Computed values

- SiO₂ (amorphous, 4.1 surface OH per nm²), Si atom (bonded to 2 H, and to O of the surface) of intact adsorbed SiH2, coverage 0.69 per nm²: PBEsol ΔSCF on r2SCAN+rVV10 geometries (remark: not checked against measurements; one small patch, and a learned potential made the glass; the surface is metastable, as it has a lower form; at best metastable, as a reacted form is lower) XPS chemical shift of Si 2p3/2 vs. Si bonded to 2 H in SiH₂(g) -2.23 eV